Calculated properties

## α-Cr, ISPIN = 1
r2SCAN+rVV10 results
ρ: 7.68 g/cm^3
cohesion energy: 3.51 eV per atom
N(EF): 0.58 per eV per atom
experiment: Cr (Im-3m): density = 7.1 g/cm³ (given as specific gravity), cohesive energy = 4.11 eV per atom (sublimation energy)